{"formula": "F₆MgNiRb", "sg": "#74", "xc": "PBE+U", "net magnetic moment μ [Bohr magnetons per atom]": 0.00}
{"formula": "BiFeMnO₆Sr", "sg": "#146", "case": "-4.5% [0001] uniaxial strain", "xc": "DFT-PBE", "net magnetic moment μ [Bohr magnetons per atom]": 0.80}
{"formula": "Ag₂CrFO₂", "sg": "#12", "xc": "DFT (r2SCAN)", "net magnetic moment μ [Bohr magnetons per atom]": 0.50}
{"formula": "Mn2SbBi", "sg": "P-6m2", "xc": "DFT (r2SCAN)", "net magnetic moment μ [Bohr magnetons per atom]": 1.85}
{"formula": "C₇Eu₃Mo", "sg": "#63", "xc": "PBE+U", "net magnetic moment μ [Bohr magnetons per atom]": 1.91}
{"formula": "Cu₂O₅Zn₃", "sg": "#44", "xc": "DFT (r2SCAN)", "net magnetic moment μ [Bohr magnetons per atom]": 0.20}
{"formula": "FeMn", "sg": "#221", "case": "at 10 GPa", "xc": "MS2", "net magnetic moment μ [Bohr magnetons per atom]": 1.52}
{"formula": "MnMoSi₂", "sg": "#4", "xc": "revPBE", "net magnetic moment μ [Bohr magnetons per atom]": 0.46}
{"formula": "CoNiPdRu", "sg": "#47", "case": "biaxial ε∥ = +3%, (001) plane", "xc": "DFT (r2SCAN)", "net magnetic moment μ [Bohr magnetons per atom]": 1.39}
{"formula": "bcc Fe", "sg": "#229", "xc": "DFT-PBEsol", "net magnetic moment μ [Bohr magnetons per atom]": 2.12, "observed": "saturation moment per atom = 2.22 μB (from saturation magnetisation)"}
{"formula": "PbRuSe4", "sg": "Cmmm", "xc": "DFT (LDA)", "net magnetic moment μ [Bohr magnetons per atom]": 0.00}
{"formula": "NiSbTm", "sg": "#216", "xc": "DFT-PBEsol", "net magnetic moment μ [Bohr magnetons per atom]": 0.57}
{"formula": "Fe₂Ir₂O₉Zn₂", "sg": "#165", "xc": "DFT (r2SCAN)", "net magnetic moment μ [Bohr magnetons per atom]": 0.64}
{"formula": "V3As2Se3", "sg": "P-62m", "xc": "DFT-PBEsol", "net magnetic moment μ [Bohr magnetons per atom]": 0.40}
{"formula": "K2NiF4-type F₄K₂Mn", "xc": "HSEsol", "net magnetic moment μ [Bohr magnetons per atom]": 0.00}
{"formula": "RbV2F7", "sg": "Cmmm", "xc": "DFT (r2SCAN)", "net magnetic moment μ [Bohr magnetons per atom]": 0.00}